Simulation summary

* α-cristobalite SiO2(101) with 4.9 single silanols per nm², C atom (in C5CrO5; bonded to O and Cr; C-O 1.15 Å, C-Cr 1.89 Å; one of 4 alike) of the adsorbed product of the step Cr(CO)6 → Cr(CO)5* + CO, coverage 0.61 per nm²: HSE06 ΔSCF on r2SCAN+rVV10 geometries (remark: not checked against measurements; the product may have lower forms; less sure, as electrons probably drifted into a level that the hole pulls down) C 1s binding energy shift relative to C bonded to O and Cr in gas-phase Cr(CO)6 -1.18 eV
* reaction in which Br2 in water oxidizes the indium–phosphorus bond of the InP model cluster In(OH)2(H2O)-PH2, 3 further explicit waters, etchant at 1 mol/L, multistep oxidation: LC-ωPBE-D3(BJ)/SMD//B3LYP-D4 (remark: this method missed its lab check; no saddle was found, so a constrained structure stands in for it; in ωB97M-V/SMD it lies below a neighboring minimum, so is no barrier from that side; includes the metal's uptake of water; the metal may hold too few waters) ΔG_TS2 relative to the free reactants (P-Br bond forming, T = 25 °C) -177.0 kJ/mol